Simulation summary

Within r²SCAN with semicore states, an O atom (bonded to 2 In and 2 Zn at 2.04 to 2.22 Å) in melt-quenched amorphous InGaZnO4 (quench rate 3 K/ps) (quenched sample no. 3, free of defects) (remark: such values missed their lab check; a learned potential made the glass; the sign means little, as η is near 1) is found to have a nuclear quadrupole coupling constant C_Q of ¹⁷O of -1.65 MHz.